DFT results

Ga2Te5 (C2/m, #12), gap: own, wavelength: 589, thickness: 500 by r2SCAN+rVV10 with independent particles and r2SCAN+rVV10's gap -> linear absorption coefficient at a wavelength of 589 nm 42.52 per μm, theoretical maximum solar cell efficiency for a film 500 nm thick 11.5 %, independent-particle electronic dielectric constant 14.16